Q: What does HISS give for a Cr-on-In substitution in c-indium oxide (In site type: 6 × O at mean 2.18 Å, spin polarization 2 μB at q = +1 and 3 μB at q = 0, metastable minimum used for q = +1) (remark: such values missed their lab check)?
A: The emission FWHM at 0 K for electron capture in charge state +1 is 0.59 eV.